First-principles data

Task: estimate the HSE06 result for KCu2NbSe4 [Ama2, #40].
Answer: calculated electronic band gap 2.22 eV